First-principles data

Calculations on hydrogen trapped by the carbon vacancy in titanium silicon carbide (Ti$_3$SiC$_2$) (P6$_3$/mmc, hexagonal) (H in 6-fold Ti coordination) with RPBE on rescaled r2SCAN geometries (remark: not checked against measurements) yield an interstitial H–vacancy binding energy without zero-point correction (positive = attractive) of 1.19 eV and a trapping energy of interstitial hydrogen at the vacancy (positive if trapping is favourable, including r2SCAN zero-point energy) of 1.16 eV.